DFT results

According to HSE06 (relaxed in HSE06), oxygen interstitial defect in a-In-Zn-O, In/Zn = 2/1 (at a site where it rests at charge 0 as a peroxide ion, with O bonded to In at 2.16 Å, In at 2.36 Å, In at 2.43 Å, In at 2.57 Å, and O bonded to In at 2.20 Å, In at 2.31 Å) (remark: a learned potential made the glass; not checked against measurements, and a related check on crystals missed; one site in one model; includes a lasting rearrangement of the glass; a lower form of another sort isn't counted) has an effective correlation energy U_eff of -0.95 eV. According to HSE, an As dangling bond (backed by two Ga and one As) with Se in place of the As near the interface of Al2O3 on As-terminated GaAs(001) (within GaAs at 1.2 Å from interface 2, formed by Al2O3 and the lower GaAs(001) surface terminated by arsenic) (remark: one site in one model; this method missed its lab check) has a (0/-1) charge transition level above the VBM of GaAs of 1.02 eV and a (-1/-2) charge transition level above the VBM of GaAs of 1.03 eV. At the r²SCAN+rVV10 with HSE06 band edges level, Cl replacing S (Cl_S) in stibnite (antimony trisulfide) (Wyckoff position 4c, coordinated by 3 Sb at an average distance of 2.75 Å, most favourable growth conditions, Δμ_Cl = -1.52 eV and Δμ_S = -0.53 eV relative to the elemental phases) (remark: not checked against measurements) shows a formation energy in the +1 charge state with the Fermi level at the valence band maximum of -0.86 eV, a formation energy in the 0 charge state with the Fermi level at the valence band maximum of 0.88 eV, a formation energy in the -1 charge state with the Fermi level at the valence band maximum of 1.99 eV and a defect formation energy E^f for a mid-gap Fermi level of 0.05 eV. According to HSE06 on r²SCAN geometries, an O atom (bonded to 2 In and 1 Ga; 2.52 Å from the defect) at an O vacancy holding one H (charge +1; as H on metal; the missing O was bonded to 2 In and 2 Ga; nearest metals Ga at 1.9 Å, Ga at 2.2 Å, In at 2.4 Å, In at 2.4 Å and Zn at 3.5 Å) in a-In–Ga–Zn–O with cation ratio In:Ga:Zn = 2:3:1 (remark: such values missed their lab check; a learned potential made the glass) has a ¹⁷O C_Q of 5.53 MHz. At the r²SCAN level, a Ga atom (bonded to 4 O; 3.46 Å from the defect) at an O vacancy (charge 0; the missing O was bonded to 2 Ga and 1 Zn; nearest metals Ga at 1.6 Å, Zn at 1.7 Å, Ga at 2.8 Å, Zn at 3.0 Å and Ga at 3.2 Å) in amorphous Ga-Zn oxide (Ga:Zn = 1:1) (remark: such values missed their lab check; a learned potential made the glass) shows a nuclear quadrupole coupling constant C_Q of ⁷¹Ga of 16.9 MHz and a η (EFG) of 0.89. At the r²SCAN+rVV10//rev-vdW-DF2 level, the elementary step *SiF3 → *SiF2 + *F on tetragonal-phase MoSi2(110) with mixed Mo/Si termination (remark: not checked against measurements) shows a surface reaction energy ΔE, each adsorbate in its own cell of 0.75 eV. At the LAK ΔSCF on r²SCAN geometries level, a Ga atom (neighbours O at 1.81, 1.82 and 1.85 Å; H at 1.65 Å; nearest metal Zn at 3.07 Å; 1.65 Å from the defect) at an O vacancy holding one H (charge +1; as H on metal; the missing O was bonded to 1 In, 1 Ga and 1 Zn; nearest metals Ga at 1.7 Å, Zn at 1.8 Å, In at 2.3 Å, Zn at 3.4 Å and In at 3.5 Å) in a-In–Ga–Zn–O with cation ratio In:Ga:Zn = 5:1:3 (remark: not checked against measurements; a learned potential made the glass; without the cell's charged background, about 0.2 eV higher per unit of positive charge) shows a ΔBE(Ga 2p) relative to the Ga mean in the defect-free film of 0.25 eV. At the transition-state theory on r²SCAN+rVV10 with PBEsol's prefactor level, a lone Fe ad-atom on Rh(111) (remark: this method missed its lab check on barriers; the slab's magnetism may be an artefact) shows a hop frequency per pathway in the easiest direction at 25 °C of 1.5e+09 s⁻¹, a hop frequency per pathway in the easiest direction at 100 °C of 6.7e+09 s⁻¹, a hop frequency per pathway in the easiest direction at 250 °C of 3.8e+10 s⁻¹ and a hop frequency per pathway in the easiest direction at 400 °C of 9.9e+10 s⁻¹. At the detailed balance with unit sticking on rev-vdW-DF2 level, Al(C2H5)2Cp adsorbed on Al/Cu-terminated θ-CuAl2(101) (remark: this method missed its lab check on binding energies) shows a log10(k_d/s⁻¹) for desorption at 200 °C of 3.9, a log10(k_d/s⁻¹) for desorption at 300 °C of 6.3 and a log10(k_d/s⁻¹) for desorption at 400 °C of 8.0. According to HSE, Ba replacing Al (Ba_Al) in ordered In0.25Al0.75P [P-43m, #215] (ordered compound, μ_i set to the pure elements) (remark: not checked against measurements) has a defect formation energy E^f for a mid-gap Fermi level of 2.15 eV, a stable charge state q at midgap E_F of -1 e, a formation energy in the +2 charge state with the Fermi level at the valence band maximum of 1.76 eV, a formation energy in the 0 charge state with the Fermi level at the valence band maximum of 2.43 eV and a formation energy in the -1 charge state with the Fermi level at the valence band maximum of 3.35 eV. According to LAK on r²SCAN geometries, Tl-substituted ZnO (P63mc, Zn-site dopant fraction 6.25%, dopant concentration 2.6×10²¹ cm⁻³) (neutral dopants in a periodic supercell, undoped r2SCAN lattice parameters, without SOC) (remark: not checked against measurements) has a Fermi energy measured from the bottom of the conduction band for rigid filling of the undoped host bands with as many electrons of 1.737 eV and a g(E_F) of the undoped host in the rigid-band model at equal electron concentration of 3.3e+21 per eV per cm³. According to optB88-vdW, tungsten disulfide [P6_3/mmc, #194] (polytype 2H, tensile axis [0001], other σ_ij = 0) (remark: the same calculation in r2SCAN+rVV10 missed its lab check) has an ideal tensile strength (first maximum of the true stress) of 1.87 GPa. At the GGA-PBEsol level, beryllium telluride [F-43m, #216] (under uniaxial tension along [111], all other stress components relaxed) shows a true stress at 1% tensile strain of 1.17 GPa, a true stress at 2.5% tensile strain of 2.84 GPa, a true stress at 5% tensile strain of 5.41 GPa, a true stress at 7.5% tensile strain of 7.64 GPa, a true stress at 10% tensile strain of 9.42 GPa and a true stress at 12.5% tensile strain of 10.6 GPa. According to r²SCAN+rVV10//rev-vdW-DF2, the bond-breaking step N2H4* → NH2NH* + H* on bromine-precovered molybdenum (321), 6.3 Br nm⁻² (simulation cell of 1.11 nm² in the surface plane) (remark: the same calculation in rev-vdW-DF2 missed its lab check on clean surfaces' barriers; the barrier may be too high, as the path starts above the reactants' lowest state; any barrier to entering the layer is left out) has an E_TS relative to the gas-phase reactant of -0.99 eV. At the HSE06 ΔSCF level, a Ge atom (bonded to 4 O at 1.71 to 1.85 Å; 2.3 Å from the defect's centre; 3.3 Å into the amorphous GeO2 from the interface) at interstitial H (charge +1; 1.7 Å into the amorphous GeO2 from the interface) in a stack of GeO2-covered Ge(001) (remark: atoms' shifts narrowly missed their lab check; one small model of the interface) shows a Ge 2p CLS vs. the same atom with the defect absent of 1.15 eV. At the LAK on r²SCAN geometries level, an H atom (of a hydroxyl; nearest O at 1.015 and 1.60 Å; its O has Ga at 1.85 Å (which has 4 O), Zn at 2.20 Å (4 O), In at 2.22 Å (5 O)) at interstitial H (charge +1; as a hydroxyl; nearest metals Ga at 2.5 Å, In at 2.7 Å, Zn at 2.7 Å, Zn at 2.7 Å and Zn at 2.9 Å) in a-In–Ga–Zn–O with cation ratio In:Ga:Zn = 1:1:2 (remark: such values missed their lab check, which had only other elements; a learned potential made the glass) shows a nuclear quadrupole coupling constant C_Q of ²H of 0.159 MHz and a η (EFG) of 0.06. According to r²SCAN ΔSCF on r²SCAN+rVV10 geometries, an N atom (bonded to 2 C and Hf) of intact adsorbed Hf(NEtMe)4 on bare NiSi(010), in the setting Pnma, whose b is the shortest axis (coverage 0.44 per nm²) (remark: not checked against measurements; the thin slab distorts; the surface is metastable, as it has a lower form; a charge-transfer final state, so the main line may lie higher) has a core-level N 1s binding-energy shift (relative to N bonded to 2 C and Hf in gaseous Hf(NEtMe)4, after adding the adsorbate-free surface's work function) of 0.58 eV and a final-state (screening) part of the N 1s shift (relative to N bonded to 2 C and Hf in gaseous Hf(NEtMe)4, after adding the adsorbate-free surface's work function) of -1.67 eV. According to rev-vdW-DF2, the band of the C-O stretch of CO bonded to W (the lower in wavenumber of 2 such; 2 modes per cell) at the reacting site after the step W(CO)6 → W(CO)5* + CO* on bare Ru(0001) surface (lateral cell size 1.0 nm²) (remark: the product may have lower forms) has a bond length averaged over the stretching bonds of 1.154 Å. According to r²SCAN, niobium trialuminide [I4/mmm, #139] (D0₂₂, compression along [001] with every stress except the axial one relaxed) has a small-strain Young's modulus of 279 GPa. According to ωB97M-V//r²SCAN+rVV10, the reaction O-H* + Mn(iPr-amd)2 → O-Mn(iPr-amd)* + HiPr-amd (first ligand exchange; iPr-amd = N,N'-diisopropylacetamidinato) on (0001)-oriented α-Al2O3 with a hydroxylated surface, 15.3 bridge-bonded OH per nm² (1.37 nm² slab cell) (remark: not checked against measurements; a bond of the adsorbed molecule has already changed) has a precursor-state adsorption energy before reaction (negative = bound) of -1.64 eV. At the RPBE//r²SCAN+rVV10 level, the etch reaction PbF2(s) + CO(g) → PbF2(CO)(g) of PbF2(s) [Fm-3m] (remark: only r2SCAN+rVV10 has a lab check's verdict) shows a net reaction energy per atom removed of 1.35 eV. At the HSE level, a complex of In replacing Hf and La replacing Hf (In_Hf–La_Hf) in monoclinic hafnium oxide [P2_1/c, #14] (charge -1, spin 1/2, about C1 symmetry, nucleus: Hf with 7 O at 2.01 to 2.34 Å, 2.17 Å from the atom with the most spin) (remark: this charge is never the stable one; the isotropic part lacks core polarization) shows a hafnium-177 hyperfine interaction tensor eigenvalue closest to zero of -24.1 MHz, an intermediate-magnitude principal value of the ¹⁷⁷Hf hyperfine tensor of -25.3 MHz and a ¹⁷⁷Hf A-tensor eigenvalue of largest magnitude of -27.1 MHz. According to DD-r²SCAN + one-dimensional multiphonon theory with HSE06 coupling, Mn replacing Ti (Mn_Ti) in antiferrodistortive strontium titanate (μ_tot(q = -1) = 4 μB, μ_tot(q = -2) = 5 μB) (remark: depends on the cell's size; may include a distortion of the host itself; from an extrapolated curve; such values missed their lab check badly, and real capture can be far faster) has an electron capture cross section by direct multiphonon emission at 300 K for the defect in charge state -1 of 8.9e-17 cm². According to r²SCAN+rVV10, antipolar orthorhombic (Pbca) HfO2 with Y on 12.5% of the cation sites and compensating vacancies on 3.12% of the O sites, with the dopants clustered on neighbouring sites (stress-free, Hf28Y4O62 cell) has a pseudocubic short-axis length of 5.039 Å, a median of the three pseudocubic lattice parameters of 5.112 Å and a longest pseudocubic axis of 5.231 Å.